* Bi adsorbed on free-standing single-layer 2H-WS2: HSE06 hybrid DFT (remark: not checked against measurements) binding energy of the free neutral atom to the sheet (positive if bound) 0.04 eV
* in-layer C interstitial defect in free-standing ML 2H-MoTe2: HSE06 hybrid DFT (remark: not checked against measurements) binding energy of the free neutral atom to the sheet (positive if bound) 4.92 eV
* O adsorbed on free-standing single-layer 2H-MoS2: HSE06 hybrid DFT (remark: not checked against measurements) binding energy of the free neutral atom to the sheet (positive if bound) 3.05 eV
* selenium ad-atom on a free-standing single sheet of hexagonal BN: r2SCAN+rVV10 (remark: not checked against measurements) binding energy of the free neutral atom to the sheet (positive if bound) 0.47 eV
* Sb adsorbed on free-standing single-layer 2H-WSe2: HSE06 hybrid DFT (remark: not checked against measurements) binding energy of the free neutral atom to the sheet (positive if bound) 0.04 eV
* Na adsorbed on free-standing single-layer 2H-MoSe2: HSE06 hybrid DFT (remark: depends on the cell's size; not checked against measurements) binding energy of the free neutral atom to the sheet (positive if bound) 0.93 eV
* freestanding 1T-PtSe2 monolayer with one Pd adatom: r2SCAN+rVV10 (remark: not checked against measurements) binding energy of the free neutral atom to the sheet (positive if bound) 2.70 eV